Simulation summary

amorphous InGaZnO_x (In/Ga/Zn molar ratio 1/1/4), Zn atom (bonded to 5 O at 1.92 to 2.27 Å), undefected host, quenched structure no. 3
functional: LAK on r2SCAN geometries
remark: such values missed their lab check; a learned potential made the glass
⁶⁷Zn quadrupole coupling constant (C_Q): -16.9 MHz

amorphous InGaZnO_x (In/Ga/Zn molar ratio 2/1/1), O atom (neighbours Ga at 1.85 Å (which has 5 O), Zn at 2.10 Å (4 O), Zn at 2.10 Å (4 O), In at 2.17 Å (6 O); 2.37 Å from the defect) at interstitial H (charge -1; as H on metal; nearest metals In at 1.8 Å, Zn at 1.9 Å, Zn at 1.9 Å, Zn at 2.3 Å and Ga at 3.2 Å)
functional: DFT-r2SCAN
remark: such values missed their lab check; a learned potential made the glass; usually not the lowest form at this charge
electric quadrupole coupling constant C_Q of the O-17 nucleus: 3.36 MHz
EFG asymmetry parameter η: 0.66

single H trapped at an O vacancy in amorphous In–Zn–O with an In:Zn cation ratio of 1:2, mean across sites
functional: DD-PBE0
remark: a learned potential made the glass; not checked against measurements; leaves out levels buried in the valence band, so may be too shallow; some of its traps are shallow in r2SCAN, and may ionise in a larger cell
filled Kohn-Sham defect level relative to the conduction band minimum, charge -1: -0.98 eV

amorphous SiO<sub>2</sub> with 4.1 OH/nm², methoxo(methyl)bis(methylcyclopentadienyl)hafnium adsorbed on a full inhibitor layer of bis(dimethylamino)dimethylsilane (bound by SiMe2(NMe2)2 + H* → SiC4H12N* + C2H7N; 2.1 per nm²), lateral cell area 1.45 nm², under 10 Pa of gas
functional: transition-state theory on HSE06-D3(BJ)//r2SCAN+rVV10
remark: not checked against measurements; one patch of a glass that a learned potential made; the slab has a lower form; with estimated vibrations
log₁₀ of the equilibrium fractional surface coverage of the undissociated molecule at 250 °C, reactions excluded: -6.0

RhAl-on-RhAl(110) thermal ALD (Al/Rh-terminated starting surface, RhH(PF<sub>3</sub>)<sub>4</sub> pulse then Al(C<sub>2</sub>H<sub>5</sub>)<sub>3</sub> pulse), doses: 10 Pa for 2 s then 100 Pa for 10 s, with 5 s purges
functional: a mean-field microkinetic model on r2SCAN+rVV10//rev-vdW-DF2 (worse than guessing on published processes)
remark: this model missed its lab check; growth from the precursor alone may be false; saturation is unsure, as dense layers rebuild the surface; the cycles deposit an excess of the co-reactant's metal, with solid C favoured; the co-reactant alone keeps depositing its own metal
net growth per cycle (GPC) of Al at 400 °C: 2.5 atoms/nm²
net growth per cycle (GPC) of Rh at 400 °C: 0.00 atoms/nm²

substitutional nitrogen impurity (N_O) in an amorphous oxide of Ga and Zn in the atomic ratio 1:5, O site with Zn nearest neighbors at 1.85, 1.94, 2.02 and 2.44 Å before doping, E<sub>C</sub> − E<sub>F</sub> = 0, energies referred to ½N<sub>2</sub> and ½O<sub>2</sub>
functional: DFT-r2SCAN
remark: a learned potential made the glass; not checked against measurements, and a related check on crystals missed; one site in one model
E^f (q = +1): 4.83 eV

alpha-Al2O3 (R-3c), C on Al's site, charge +2, spin 1/2, about C1 symmetry, nucleus: Al with 6 O at 1.86 to 2.02 Å, 2.02 Å from the atom with the most spin
functional: DD-PBE0 on HSE06 geometries
quadrupole coupling constant C<sub>Q</sub>(²⁷Al): 4.36 MHz
spin-up minus spin-down electron count in the atom's Voronoi cell: -0.005 electrons

C2 surface species on ScSi(010) with Sc and Si in the topmost layer (axis lengths c < a < b)
functional: RPBE//rev-vdW-DF2
remark: the same calculation in rev-vdW-DF2 missed its lab check
ΔE<sub>f</sub> [CH<sub>4</sub>(g)/H<sub>2</sub>(g) reference]: 3.73 eV